Calculated properties

Task: estimate the Pollmann-Büttner model on r²SCAN+rVV10, with the ions' screening result for O₄SnTi in Cmm2.
Answer: direct exciton binding energy including phonon screening 0.0346 eV and phonon-screened direct exciton radius 7.2 Å